Simulation summary

Within optB86b-vdW, the Y-Zn-Al-Ga compound Y6Zn3Al2Ga (space group Immm, #71) (remark: doubtful: it includes the strain energy of another functional's geometry) is found to have a formation energy per atom of -0.47 eV per atom.
the potassium silver thorium sulfide K2Ag2ThS4 (space group C2/m, #12) was studied in B3PW91, where its computed band gap equals 2.86 eV.